Calculated properties

* clean Si(100)-p(2×2) surface with asymmetric dimers, C atom (bonded to 3 H and N) of intact adsorbed HNEtMe, coverage 0.85 per nm²: r2SCAN ΔSCF on r2SCAN+rVV10 geometries (remark: not checked against measurements) core-level C 1s binding-energy shift (relative to C bonded to 3 H and N in gaseous HNEtMe) 0.11 eV, initial-state part of the C 1s shift (relative to C bonded to 3 H and N in gaseous HNEtMe) 2.10 eV, final-state (screening) part of the C 1s shift (relative to C bonded to 3 H and N in gaseous HNEtMe) -1.99 eV
* aqueous oxidation of the Si-Si bond of Si(OH)-Si at a corner of a ten-atom cage cut from silicon and capped with H, as on a (111) face (a cluster model of silicon) by H2O2, 3 further explicit waters, etchant at 1 mol/L, multistep oxidation: PBE0-D3(BJ)/SMD//B3LYP-D4 (remark: this method missed its lab check; in ωB97M-V/SMD it lies below a neighboring minimum, so is no barrier from that side) relative Gibbs energy of TS1 (Si-O bond forming and H transfer, 25 °C, separated reactants taken as zero) 77.9 kJ mol⁻¹
* 4H-SiC (P63mc), vacancy of Si, in its lowest form at each charge: r2SCAN (remark: not checked against measurements) relaxation volume in charge state -2 with the Fermi level at the valence band maximum 3.5 Å^3, relaxation volume (charge state -2, electron reservoir at the CBM) 2.8 Å^3, biaxial strain coefficient of the formation energy ((001) plane, tensile strain positive) in charge state -2, Fermi energy at the valence-band maximum 18 meV/%, slope of defect formation energy vs. tensile strain, uniaxial stress along [100], charge -2, Fermi level at the valence band edge 7 meV/%
* w-indium nitride, phosphorus interstitial (P_i), with the pure elements as reservoirs: HSE06 (remark: an unsure finite-size correction; a lower state may be missing; the guest may have taken a host atom's site; not checked against measurements) defect formation energy E^f for a mid-gap Fermi level -0.08 eV, equilibrium charge state for a mid-gap Fermi level 5 e, defect formation energy ΔHD,q (q = +5, EF = EV) -1.78 eV
* *SiF2CH3 → *SiFCH3 + *F on Mo3Si(110) (Si-terminated): rev-vdW-DF2 dTS(Si-F), breaking bond 2.66 angstrom, magnitude of the TS imaginary frequency with the slab atoms held fixed 45 1/cm, net atomic Bader charges summed over the adsorbate in the transition state -0.72 e, zero-point vibrational energy correction to the forward reaction barrier -0.03 eV
* gaseous TiI3, name: titanium triiodide: CCSD(T)//ωB97X-D3(BJ) (remark: not checked against measurements) adiabatic EA 2.48 eV
* reaction Ru(EtCp)2* + H* → Ru(EtCp)* + EtCpH* on Ru/Si-terminated CsCl-type RuSi(110), EtCpH: 1-ethylcyclopentadiene: RPBE//rev-vdW-DF2 (remark: the path may rise further; only an estimate, as no saddle converged) activation barrier from reactants adsorbed at infinite separation 0.36 eV
* clean Ru(0001) vs. amorphous Al2O3 with 7.2 OH/nm², initial uptake of bis(cyclopentadienyl)ruthenium with no inhibitor, precursor at 10 Pa: transition-state theory on optB88-vdW//r2SCAN+rVV10 (no better than guessing on published processes) (remark: r2SCAN+rVV10 missed its lab check on sticking probabilities; first steps on ideal surfaces, not a film's selectivity; one patch of a glass that a learned potential made; the slab has a lower form; this approach missed its lab check on selectivity; uptake on Ru(0001) may be too high) log10 of the ratio of the uptake rate on Ru(0001) to that on Al2O3 at 150 °C 16.9, log10 of the ratio of the uptake rate on Ru(0001) to that on Al2O3 at 250 °C 14.5, log10 of the ratio of the uptake rate on Ru(0001) to that on Al2O3 at 350 °C 12.9
* the aqueous cleavage of the Si-H bond of Si-H at a corner of a ten-atom cage cut from silicon and capped with H, as on a (111) face (a cluster model of silicon) by OH⁻, 3 further explicit waters, etchant at 1 mol/L, associative path: ωB97M-V/SMD//B3LYP-D4 (remark: this method missed its lab check) ΔG‡ component at 25 °C from the electronic energy in vacuum -52.8 kJ mol⁻¹, continuum solvation contribution to the Gibbs energy of activation at 25 °C 94.6 kJ mol⁻¹, zero-point correction to the Gibbs free energy barrier at 25 °C -1.3 kJ mol⁻¹, thermal enthalpy contribution to ΔG‡ at 25 °C -1.5 kJ mol⁻¹, -TΔS term in the Gibbs free energy barrier at 25 °C 59.5 kJ mol⁻¹
* wurtzite aluminum nitride (P63mc), phosphorus dopant on a nitrogen site (PN), neutral, averaged over directions: HSE06 (partly with r2SCAN force constants) + T-matrix and Boltzmann transport (remark: the same calculation in r2SCAN missed its lab check) κL at 300 K with 1 × 10¹⁷ defects/cm³ 340 W/m·K, 300 K lattice thermal conductivity at a defect density of 1E18 cm-3 334 W/m·K, phonon contribution to the thermal conductivity at 300 K with 1 × 10¹⁹ defects per cm³ 296 W/m·K, kph (300 K, defect conc. 1e20 cm⁻³) 185 W/m·K, 300 K lattice thermal conductivity at a defect density of 1E21 cm-3 78.0 W/m·K
* O at the asymmetric 35.4° grain boundary (1 -4 1)/(-11 -4 5) (Σ27) in bcc Mo, lowest arrangement found, 3.17 solute atoms per nm²: PBEsol (remark: not checked against measurements; the solute changed the boundary's structure) E_seg relative to the most stable site in bulk Mo, averaged per solute atom (negative if bound) -2.86 eV
* low-density amorphous InGaZnO4 (5.24 g/cm³), In atom (bonded to 6 O; 3.13 Å from the defect) at interstitial H (charge -1; as a hydroxyl; nearest metals Ga at 2.5 Å, Zn at 2.5 Å, In at 2.7 Å, Zn at 3.0 Å and In at 3.1 Å): HSE06 on r2SCAN geometries (remark: such values missed their lab check, which had only other elements; a learned potential made the glass; it may ionize in a larger cell; metals trap two of the electrons, and in HSE06 such forms are almost never as stable as charge +1; includes a lasting rearrangement of the glass; the sign means little, as η is near 1) quadrupole coupling constant C_Q of ¹¹⁵In 164 MHz
* scandium trialuminide (Pm-3m), freestanding 0.47 nm thick membrane with (111) surface orientation, made, 2 atomic layers, 300 K, current along [1-21]: RPBE on rescaled r2SCAN geometries (remark: not checked against measurements) width-normalised Sharvin conductance GSh/W 5.57 G₀/nm, Sharvin conductance per unit cross section GSh/A 0.904 ×10¹⁵ S/m², ratio of ballistic conductance per cross-sectional area to that of the bulk 1.63, conductivity relative to bulk at the same constant relaxation time 0.826
* non-crystalline In–Ga–Zn oxide with [In]:[Ga]:[Zn] = 4:2:3, Zn atom (neighbours O at 1.88, 1.96, 1.97 and 2.02 Å; nearest metal Zn at 2.98 Å; 2.59 Å from the defect) at interstitial H (charge +1; as a hydroxyl; nearest metals Zn at 2.4 Å, In at 2.5 Å, Zn at 2.6 Å, In at 2.7 Å and Ga at 3.0 Å): HSE06 ΔSCF on r2SCAN geometries (remark: not checked against measurements; a learned potential made the glass; without the cell's charged background, about 0.2 eV higher per unit of positive charge) core-electron binding energy shift ΔCEBE of Zn 2p from the Zn mean in the defect-free film 0.50 eV
* ruthenium (P63/mmc), Ni substituting for Ru at an ⟨a⟩-type edge dislocation on the prismatic plane, Burgers vector 1/3⟨11-20⟩, line along [0001], glide plane (1-100), one defect per 8.5 Å of line: r2SCAN on PBEsol geometries (remark: this method missed its lab check in other metals) binding energy to the dislocation (positive = attractive) 0.67 eV
* (0001)-oriented wurtzite Al0.67Sc0.33N between shorted (111)-oriented aluminum electrodes, 8 cation planes thick, ordered alloy with zigzag chains of the rarer cation, fcc Al strained to fit the film, abrupt single-domain model, with 1 N removed and 1 O added for each outermost cation at its top interface, polarized toward the top interface: r2SCAN+rVV10 (remark: not checked against measurements; an electrode reconstructed; carriers spilled into the film in r2SCAN+rVV10, so barriers and fields reflect a pinned band edge, not the interface; an electrode reconstructed in the reference capacitor) shift in the top-electrode electron injection barrier, referenced to the stoichiometric interface -1.61 eV